Within RPBE ΔSCF on r²SCAN+rVV10 geometries, a surface Cu atom (bonded to 9 Cu, and to F of the adsorbate; level with the adsorbate-free surface's top heavy atom; one of 5 alike) beside intact adsorbed SnF4 on bare Cu(111) (coverage 1.14 per nm²) (remark: its lab check passed, but had no case like this; partly dissociated, with a bond stretched by over 18%) is found to have a Cu 2p3/2 binding energy (referenced to the Fermi level, calibrated to one measured line) of 932.40 eV and a Cu 2p3/2 binding energy shift relative to the substrate peak of -0.41 eV.
Within r²SCAN ΔSCF on r²SCAN+rVV10 geometries, a Cu atom (in C5H7CuO2; bonded to 2 O, and to 2 W of the surface) of the adsorbed product of the step Cu(acac)2 → Cu(acac)* + acac* on adsorbate-free W(110) (coverage 0.88 per nm²) (remark: its lab check passed, but had no case like this; its calibration, in a metal, may not carry over; the product may have lower forms; less sure for a transition metal in a compound) is found to have a Cu 2p3/2 binding energy (referenced to the Fermi level, calibrated to one measured line) of 932.46 eV.